Within r²SCAN, LiTh2S3 (space group P-3m1) is found to have a bulk elastic modulus of 65 GPa. MgZn2Te3 (space group Cmc21) was studied in r²SCAN+rVV10, where its bulk elastic modulus equals 47 GPa.